Compound; Symmetry; Method; Result
Sm3Tb(PO4)4; Cm; r²SCAN shifted to the HSE06 gap; "long-wavelength refractive index 1.74; ε_∞ 3.01; refractive index at a wavelength of 589 nm 1.75; double refraction at long wavelengths 0.081; birefringence at 589 nm 0.084; Abbe value 70"
K3GdV2O8; P21/m; r²SCAN shifted to the HSE06 gap; "long-wavelength refractive index 1.86; ε_∞ 3.47; refractive index at a wavelength of 589 nm 1.90; double refraction at long wavelengths 0.020; birefringence at 589 nm 0.021; Abbe value 31"
Fr2NaPbF6; Fm-3m; r²SCAN shifted to the HSE06 gap; "long-wavelength refractive index 1.75; ε_∞ 3.06; refractive index at a wavelength of 589 nm 1.53; threshold energy for direct absorption of 1 per micrometer 1.52 eV; theoretical offset of the absorption onset above the band gap 0.27 eV; threshold energy for direct absorption of 10 per micrometer 1.52 eV"
vanadium oxyphosphate; C2/m; r²SCAN+rVV10 shifted to the HSE06 gap; "long-wavelength refractive index 2.00; ε_∞ 3.99; refractive index at a wavelength of 589 nm 2.07; double refraction at long wavelengths 0.049; birefringence at 589 nm 0.088; Abbe value 18"